α-cristobalite SiO₂(101) surface with 4.9 single silanol groups per nm², band of the Si-O stretch of O bonded to Hf and Si (mixed with the Hf-O stretch of O bonded to Hf and Si; one mode per cell) at the reacting site after the step O-Hf(OMe)3* + H2O → O-Hf(OH)(OMe)2* + MeOH (earlier: Hf(OMe)4 monomer binds at O-H and loses OMe as MeOH), in-plane cell area of 1.6 nm² / PBEsol (remark: not checked against measurements; the product may have lower forms; rough, from few k-points) / IR intensity per cell summed over both in-plane directions: 200 km/mol